Computed values

Compound  System  Theory  Remark  Result
acid hydrolysis of the Si–O bond in the SiO2 cluster model Si(OH)3-OSi(OH)2F by aqueous H3O⁺  microsolvated by 3 extra waters, 1 mol/L etchant, associative route  ωB97M-V/SMD//B3LYP-D4  this method missed its lab check; a structure keeps a stray imaginary mode; probably too high, as the hydronium must stay beside the bond  electronic energy of transition state 3, where the silicon–oxygen bond breaks and hydrogen is transferred, relative to infinitely separated reactants 18.9 kJ mol⁻¹
aqueous reaction of OH⁻ and N(CH3)4⁺ with Si(NHSiH3)(NH2)2-NHSiH3 (a model cluster for Si3N4) that breaks the Si–N bond  microsolvated by 3 additional H2O, c(preassociated etchant) = 1 mol/L, associative path  ωB97M-V/SMD//B3LYP-D4  this method missed its lab check  relative electronic energy of TS3 (Si-N scission, separated reactants set to zero) -27.1 kJ mol⁻¹; electronic energy ΔE of the product complex referenced to the free reactants -103.5 kJ mol⁻¹
reaction of HF with TaO(OH)2–OTaO(OH)2 (model compound for Ta2O5) that cleaves the Ta–O linkage in aqueous solution  4 additional explicit H₂O, etchant at 1 mol L⁻¹, path starting with binding of the new group at the metal center  ωB97M-V/SMD//B3LYP-D4  this method missed its lab check; the vibrations don't confirm a saddle; includes the metal's uptake of water; the metal may hold too few waters; forms with a further bridge, which can be much lower, were left out  relative electronic energy of TS3 (Ta-O scission, separated reactants set to zero) -148.7 kJ mol⁻¹